Mn₂CoAl [F4̄3m, #216] was studied in DFT (r2SCAN), where its imaginary dielectric function ε2 (interband only) at 0.5 eV equals 0.21, its imaginary dielectric function ε2 (interband only) at 0.75 eV equals 10, its imaginary dielectric function ε2 (interband only) at 1 eV equals 22, its imaginary dielectric function ε2 (interband only) at 1.25 eV equals 29, its imaginary dielectric function ε2 (interband only) at 1.5 eV equals 25 and its imaginary dielectric function ε2 (interband only) at 2 eV equals 26.
Within DFT (r2SCAN), MgRuZn₂ [P4/mmm, #123] is found to have an imaginary dielectric function ε2 (interband only) at 0.5 eV of 45, an imaginary dielectric function ε2 (interband only) at 0.75 eV of 27, an imaginary dielectric function ε2 (interband only) at 1 eV of 17, an imaginary dielectric function ε2 (interband only) at 1.25 eV of 13, an imaginary dielectric function ε2 (interband only) at 1.5 eV of 11 and an imaginary dielectric function ε2 (interband only) at 2 eV of 10.
Within DFT (r2SCAN), Cu₂AuZn₅ [Fmmm, #69] is found to have an imaginary dielectric function ε2 (interband only) at 0.5 eV of 75, an imaginary dielectric function ε2 (interband only) at 0.75 eV of 27, an imaginary dielectric function ε2 (interband only) at 1 eV of 14, an imaginary dielectric function ε2 (interband only) at 1.25 eV of 12, an imaginary dielectric function ε2 (interband only) at 1.5 eV of 16 and an imaginary dielectric function ε2 (interband only) at 2 eV of 17.
Within DFT (r2SCAN), In (indium) [R3̄m, #166] is found to have an imaginary dielectric function ε2 (interband only) at 0.5 eV of 145, an imaginary dielectric function ε2 (interband only) at 0.75 eV of 93, an imaginary dielectric function ε2 (interband only) at 1 eV of 59, an imaginary dielectric function ε2 (interband only) at 1.25 eV of 44, an imaginary dielectric function ε2 (interband only) at 1.5 eV of 27 and an imaginary dielectric function ε2 (interband only) at 2 eV of 10.
NbV₅Mo₆ [Immm, #71] was studied in DFT (r2SCAN), where its imaginary dielectric function ε2 (interband only) at 0.5 eV equals 72, its imaginary dielectric function ε2 (interband only) at 0.75 eV equals 40, its imaginary dielectric function ε2 (interband only) at 1 eV equals 31, its imaginary dielectric function ε2 (interband only) at 1.25 eV equals 30, its imaginary dielectric function ε2 (interband only) at 1.5 eV equals 30 and its imaginary dielectric function ε2 (interband only) at 2 eV equals 27.
Sc₆CrGa₂ [P6̄2m, #189] was studied in DFT (r2SCAN), where its imaginary dielectric function ε2 (interband only) at 3 eV equals 13 and its imaginary dielectric function ε2 (interband only) at 5 eV equals 6.1.
Within DFT (r2SCAN), Hf₂Ni₉Ge [P4/mmm, #123] is found to have an imaginary dielectric function ε2 (interband only) at 3 eV of 17 and an imaginary dielectric function ε2 (interband only) at 5 eV of 9.4.
Within DFT (r2SCAN), BiSc₂WO₈ [Cmmm, #65] is found to have an imaginary dielectric function ε2 (interband only) at 0.5 eV of 0.00, an imaginary dielectric function ε2 (interband only) at 0.75 eV of 0.00, an imaginary dielectric function ε2 (interband only) at 1 eV of 0.00, an imaginary dielectric function ε2 (interband only) at 1.25 eV of 0.01, an imaginary dielectric function ε2 (interband only) at 1.5 eV of 0.05 and an imaginary dielectric function ε2 (interband only) at 2 eV of 0.68.
Sr₂Pd₃PtBi₄ [P4̄m2, #115] was studied in r2SCAN+rVV10, where its imaginary dielectric function ε2 (interband only) at 0.5 eV equals 83, its imaginary dielectric function ε2 (interband only) at 0.75 eV equals 46, its imaginary dielectric function ε2 (interband only) at 1 eV equals 29, its imaginary dielectric function ε2 (interband only) at 1.25 eV equals 21, its imaginary dielectric function ε2 (interband only) at 1.5 eV equals 16 and its imaginary dielectric function ε2 (interband only) at 2 eV equals 8.7.
Within DFT (r2SCAN), YPt2Cu3 [Imm2] is found to have an imaginary dielectric function ε2 (interband only) at 3 eV of 12 and an imaginary dielectric function ε2 (interband only) at 5 eV of 7.7.
Within DFT (r2SCAN), YSc2Ag6 [C2/m] is found to have an imaginary dielectric function ε2 (interband only) at 3 eV of 10 and an imaginary dielectric function ε2 (interband only) at 5 eV of 6.7.
Ti₅WC₆ [C2/m, #12] was studied in DFT (r2SCAN), where its imaginary dielectric function ε2 (interband only) at 0.5 eV equals 34, its imaginary dielectric function ε2 (interband only) at 0.75 eV equals 17, its imaginary dielectric function ε2 (interband only) at 1 eV equals 11, its imaginary dielectric function ε2 (interband only) at 1.25 eV equals 9.6, its imaginary dielectric function ε2 (interband only) at 1.5 eV equals 9.5 and its imaginary dielectric function ε2 (interband only) at 2 eV equals 11.
Within DFT (r2SCAN), BaNiSi₂ [Pmmn, #59] is found to have an imaginary dielectric function ε2 (interband only) at 3 eV of 11 and an imaginary dielectric function ε2 (interband only) at 5 eV of 7.9.
Within DFT (r2SCAN), NiPdPtAu [P4mm] is found to have an imaginary dielectric function ε2 (interband only) at 0.5 eV of 96, an imaginary dielectric function ε2 (interband only) at 0.75 eV of 54, an imaginary dielectric function ε2 (interband only) at 1 eV of 41, an imaginary dielectric function ε2 (interband only) at 1.25 eV of 32, an imaginary dielectric function ε2 (interband only) at 1.5 eV of 28 and an imaginary dielectric function ε2 (interband only) at 2 eV of 19.
Within DFT (r2SCAN), Nb6RhGa [Pm-3] is found to have an imaginary dielectric function ε2 (interband only) at 3 eV of 17 and an imaginary dielectric function ε2 (interband only) at 5 eV of 10.
TiIrSn [Pnma] was studied in DFT (r2SCAN), where its imaginary dielectric function ε2 (interband only) at 0.5 eV equals 22, its imaginary dielectric function ε2 (interband only) at 0.75 eV equals 26, its imaginary dielectric function ε2 (interband only) at 1 eV equals 28, its imaginary dielectric function ε2 (interband only) at 1.25 eV equals 26, its imaginary dielectric function ε2 (interband only) at 1.5 eV equals 25 and its imaginary dielectric function ε2 (interband only) at 2 eV equals 26.
La3Mg2Pt2AuIn [Amm2] was studied in DFT (r2SCAN), where its imaginary dielectric function ε2 (interband only) at 0.5 eV equals 78, its imaginary dielectric function ε2 (interband only) at 0.75 eV equals 42, its imaginary dielectric function ε2 (interband only) at 1 eV equals 34, its imaginary dielectric function ε2 (interband only) at 1.25 eV equals 25, its imaginary dielectric function ε2 (interband only) at 1.5 eV equals 25 and its imaginary dielectric function ε2 (interband only) at 2 eV equals 19.
Within DFT (r2SCAN), WPt₆Cu [P4/mmm, #123] is found to have an imaginary dielectric function ε2 (interband only) at 3 eV of 19 and an imaginary dielectric function ε2 (interband only) at 5 eV of 6.6.
Within DFT (r2SCAN), MgRhSn₄ [I4/mcm, #140] is found to have an imaginary dielectric function ε2 (interband only) at 0.5 eV of 64, an imaginary dielectric function ε2 (interband only) at 0.75 eV of 46, an imaginary dielectric function ε2 (interband only) at 1 eV of 42, an imaginary dielectric function ε2 (interband only) at 1.25 eV of 36, an imaginary dielectric function ε2 (interband only) at 1.5 eV of 31 and an imaginary dielectric function ε2 (interband only) at 2 eV of 26.
SrPt₂ZnAl [I4̄m2, #119] was studied in DFT (r2SCAN), where its imaginary dielectric function ε2 (interband only) at 3 eV equals 10 and its imaginary dielectric function ε2 (interband only) at 5 eV equals 4.5.
Within DFT (r2SCAN), Mo2CrGe [P42/mmc] is found to have an imaginary dielectric function ε2 (interband only) at 3 eV of 22 and an imaginary dielectric function ε2 (interband only) at 5 eV of 12.
Within DFT (r2SCAN), Sc₃NbRu₄ [I4/mmm, #139] is found to have an imaginary dielectric function ε2 (interband only) at 3 eV of 20 and an imaginary dielectric function ε2 (interband only) at 5 eV of 14.
Mg₃AuN [Pm3̄m, #221] was studied in DFT (r2SCAN), where its imaginary dielectric function ε2 (interband only) at 0.5 eV equals 32, its imaginary dielectric function ε2 (interband only) at 0.75 eV equals 22, its imaginary dielectric function ε2 (interband only) at 1 eV equals 20, its imaginary dielectric function ε2 (interband only) at 1.25 eV equals 30, its imaginary dielectric function ε2 (interband only) at 1.5 eV equals 20 and its imaginary dielectric function ε2 (interband only) at 2 eV equals 8.2.
Within DFT (r2SCAN), Ca₄Mg₃Zn [P4/mmm, #123] is found to have an imaginary dielectric function ε2 (interband only) at 0.5 eV of 29, an imaginary dielectric function ε2 (interband only) at 0.75 eV of 7.3, an imaginary dielectric function ε2 (interband only) at 1 eV of 4.8, an imaginary dielectric function ε2 (interband only) at 1.25 eV of 9.1, an imaginary dielectric function ε2 (interband only) at 1.5 eV of 9.4 and an imaginary dielectric function ε2 (interband only) at 2 eV of 9.3.